Simulation summary

Calculations on scission of surface-bound CHCC into surface-bound CHC and a carbon adatom on Ru(101̄1) with r2SCAN+rVV10//rev-vdW-DF2 (remark: not checked against measurements) yield a reaction energy with each species adsorbed separately of -0.99 eV.
With rev-vdW-DF2, we obtain for CHC(C)O* dissociation into CCO* and CH* on Mo(110) (remark: not checked against measurements) a reaction energy with each species adsorbed separately of -0.78 eV.